Simulation summary

* clean Si(111)-2×2 with adatoms, band of the rock of SiH2 bonded to C and Si (mixed with the motion of the slab's own bonds; one mode per cell) at the reacting site after the step SiH3CH3(g) → SiH2CH3* + H* (at an adatom and the nearest rest atom (bare Si and bare Si)), supercell cross-section 1.5 nm²: rev-vdW-DF2 (remark: not checked against measurements; the product may have lower forms) IR intensity per cell with the field normal to the surface 0.0 km/mol
* amorphous SiO2 with 4.1 OH per nm², band of the bend of OH bonded to Si (the highest in wavenumber of 4 such; one mode per cell) at the reacting site before the step O-H* + SiMe3(NMe2) → O-SiMe2(NMe2)* + CH4, 1.5 nm² cell: PBEsol (remark: not checked against measurements; one small patch, and a learned potential made the glass) IR intensity per cell with the field normal to the surface 21 km/mol